Computed values

When Se-site-doped 2H-MoSe2 (P63/mmc) with an atomic ratio Si/(Se + Si) of 2.08% (6.7×10²⁰ cm⁻³) (bulk layered crystal, periodic array of neutral dopants, at the undoped r2SCAN+rVV10 lattice, no spin-orbit coupling) is calculated with r2SCAN on r2SCAN+rVV10 geometries (remark: not checked against measurements), the undoped-host energy of the conduction valley 0.25 of the way from K toward H, measured from the CBM is 0.179 eV, the doped-minus-undoped energy of the conduction valley at 0.25 of the way from K to H relative to the conduction band edge is -0.018 eV, the K valley depth below the valence band maximum (undoped host) is 0.323 eV and the change on doping of the energy by which the K valence valley sits below EV is -0.110 eV. We ran TASK on r2SCAN+rVV10 geometries on Se-site-doped 2H-WSe2 (P63/mmc) with an atomic ratio Br/(Se + Br) of 1% (3.2×10²⁰ cm⁻³) (bulk layered crystal, periodic array of neutral dopants, at the undoped r2SCAN+rVV10 lattice, no spin-orbit coupling) (remark: not checked against measurements; its carriers are neither clearly free nor bound) and found that its undoped-host energy of the conduction valley 0.25 of the way from K toward H, measured from the CBM is 0.186 eV, its K valley depth below the valence band maximum (undoped host) is 0.222 eV and its change on doping of the energy by which the K valence valley sits below EV is -0.006 eV. We ran LAK on r2SCAN+rVV10 geometries on Se-site-doped 2H-MoSe2 (P63/mmc) with an atomic ratio I/(Se + I) of 1% (3.2×10²⁰ cm⁻³) (bulk layered crystal, periodic array of neutral dopants, at the undoped r2SCAN+rVV10 lattice, no spin-orbit coupling) (remark: not checked against measurements; its carriers are neither clearly free nor bound) and found that its undoped-host energy of the conduction valley 0.25 of the way from K toward H, measured from the CBM is 0.172 eV, its K valley depth below the valence band maximum (undoped host) is 0.315 eV and its change on doping of the energy by which the K valence valley sits below EV is -0.009 eV.